2H-WSe2, O–O complex (O_Se–O_Se), 2H polytype, at the measured lattice, charge 0, atom: Se with 3 W at 2.52 to 2.55 Å and 1 O at 3.23 Å, 3.2 Å from the defect by PBEsol ΔSCF on r²SCAN geometries (remark: such values missed their lab check, which had only other elements) => core-level Se 3d binding-energy shift (relative to the perfect crystal) 0.04 eV